DFT results

| Formula | Space group | Case | Theory | log10 of the Cu tracer diffusion coefficient (or its upper bound) at 600 K with 4% Cu vacancies, from MD with a DFT-corrected potential [cm²/s] |
|---|---|---|---|---|
| rhombohedral Cu3Zr2N2S3 | R3m, #160 | element: Cu, temperature: 600, vacancies: 4 | PET-MAD corrected by r2SCAN, by classical dynamics | -7.00 |